DFT results

| crystal | case | theory | remark | integrated IR absorption intensity per cell, summed over both in-plane polarisations [km/mol] |
|---|---|---|---|---|
| NH$_2$-terminated α-cristobalite SiO$_2$(101) (4.9 NH$_2$/nm²) | band of the rock of NH2 bonded to Si (mixed with the motion of the slab's own bonds; Si-N stretch of NH2 bonded to Si; 4 modes per cell) at the reacting site after the step N-H* + HfCl4 → N-HfCl3* + HCl, 1.6 nm² cell | DFT-PBEsol | not checked against measurements; one of several forms of this termination; the product may have lower forms; rough, from few k-points | 230 |